Simulation summary

At the LDA level, the (11-20) surface of Y2Ni2BiSb (R3m) (6.7 Å film) (remark: doubtful: it includes the strain energy of another functional's geometry) shows a surface energy of 1.6 J/m2. At the GGA-PBE level, the (110) surface of LiBiI4 (Imma) (9.4 Å film) shows a surface energy of 0.1 J/m2. At the GGA-PBEsol level, the (101) Cu2GeSe4 surface (#121) (film 14.3 angstroms in thickness) shows a surface energy of 0.4 J/m2. At the PET-MAD-S 1.6+D3(BJ) (machine-learned potential) level, the (100) β-NaFeO2-type zinc germanium dinitride surface (film 8.2 angstroms in thickness) shows a surface energy of 2.0 J/m2. At the RPBE level, the (11-20) MgZn3S4 surface (#156) (film 9.6 angstroms in thickness) (remark: doubtful: it includes the strain energy of another functional's geometry) shows a surface energy of 0.3 J/m2. At the PET-OMAD-S (machine-learned potential) level, the (010) InGa2Al2As5 surface (#44) (film 8.1 angstroms in thickness) shows a surface energy of 0.7 J/m2. At the GGA-PBE level, the (110) PtNiCuZn surface (#25) (film 4.3 angstroms in thickness) shows a surface energy of 1.3 J/m2. At the GGA-PBEsol level, the (11-20) GaAlO3 surface (#148) (film 4.9 angstroms in thickness) shows a surface energy of 1.7 J/m2. According to GGA-PBEsol, the (010) rubidium aluminate surface (#33) (film 11.9 angstroms in thickness) (remark: doubtful: it includes the strain energy of another functional's geometry) has a surface energy of 1.2 J/m2. At the PET-OMat-S (machine-learned potential) level, the (11-20) 2H-aluminum monophosphide surface (film 17.4 angstroms in thickness) shows a surface energy of 0.8 J/m2. As measured, Bi (phase not stated) has a mean surface energy of 0.55 J/m² (523 K, approximate value). According to revPBE, the (0001) surface of rhombohedral Bi (R-3m) (3.9 Å film) (remark: doubtful: it includes the strain energy of another functional's geometry) has a surface energy of 0.0 J/m2. According to MACE-MPA-0 (machine-learned potential), the (110) TiNiCu surface (#107) (film 4.4 angstroms in thickness) has a surface energy of 1.6 J/m2. At the GGA-PBEsol level, the (110) Ti3NbN4 surface (#123) (film 8.6 angstroms in thickness) (remark: doubtful: it includes the strain energy of another functional's geometry) shows a surface energy of 1.6 J/m2. According to GGA-PBEsol, the (110) surface of rock-salt AgCl (Fm-3m) (9.6 Å film) has a surface energy of 0.4 J/m2. According to PET-OMat-S (machine-learned potential), the (110) HfZrC2 surface (#123) (film 9.3 angstroms in thickness) has a surface energy of 1.7 J/m2. At the RPBE level, the (11-20) surface of TaNbC2 (P-6m2) (9.1 Å film) (remark: doubtful: it includes the strain energy of another functional's geometry) shows a surface energy of 2.4 J/m2. At the LDA level, the (111) surface of Na2O (Fm-3m) (16.0 Å film) (remark: doubtful: it includes the strain energy of another functional's geometry) shows a surface energy of 0.5 J/m2. According to GGA-PBE, the (100) tetragonal rutile tin(IV) oxide surface (film 7.2 angstroms in thickness) has a surface energy of 1.1 J/m2. According to r²SCAN, the (010) CoNiB surface (#46) (film 4.9 angstroms in thickness) (remark: doubtful: it includes the strain energy of another functional's geometry) has a surface energy of 2.9 J/m2. According to WC, the (100) surface of WTiO4 (I-4m2) (7.7 Å film) has a surface energy of 1.1 J/m2. At the GGA-PBEsol level, the (001) surface of SnTe2 (Pa-3) (7.5 Å film) shows a surface energy of 0.1 J/m2. According to PET-OMat-S (machine-learned potential), the (110) TaNbN2 surface (#36) (film 8.2 angstroms in thickness) has a surface energy of 2.6 J/m2. According to GGA-PBE, the (11-20) GeSiCSn surface (#160) (film 3.7 angstroms in thickness) (remark: doubtful: it includes the strain energy of another functional's geometry) has a surface energy of 0.8 J/m2. According to GGA-PBEsol, the (100) lithium orthoantimonate surface (#139) (film 10.4 angstroms in thickness) has a surface energy of 0.7 J/m2. In the lab, Al2O3 (phase not stated) shows a mean surface energy of 0.905 J/m² (polycrystal). According to GGA-PBEsol, the (010) Rh2O3(II)-type aluminum(III) oxide surface (film 7.2 angstroms in thickness) has a surface energy of 2.2 J/m2. At the MACE-MPA-0 (machine-learned potential) level, the (100) FeNiB2 surface (#31) (film 4.6 angstroms in thickness) shows a surface energy of 2.5 J/m2. According to GGA-PBEsol, the (100) ZrCoNiSi2 surface (#119) (film 3.7 angstroms in thickness) has a surface energy of 2.4 J/m2. Measurements on Mo (Im-3m) find a mean surface energy of 1.96 J/m² (solid at melting point). At the r²SCAN level, the (001) body-centered cubic molybdenum surface (film 7.8 angstroms in thickness) shows a surface energy of 3.6 J/m2. According to GGA-PBE, the (11-20) surface of CdSnP2 (R3m) (4.2 Å film) has a surface energy of 0.4 J/m2. According to r2SCAN+D3(BJ)-ATM, the (010) ScIn2Cu3O6 surface (#12) (film 9.8 angstroms in thickness) (remark: doubtful: it includes the strain energy of another functional's geometry) has a surface energy of 1.2 J/m2. Experiment gives Au (Fm-3m) a mean surface energy of 1.4 J/m² (solid-vapor). According to MACE-MPA-0 (machine-learned potential), the (110) surface of Au (Im-3m) (11.7 Å film) has a surface energy of 0.7 J/m2. At the PET-OMat-S (machine-learned potential) level, the (010) TaWMo surface (#42) (film 9.2 angstroms in thickness) shows a surface energy of 2.8 J/m2.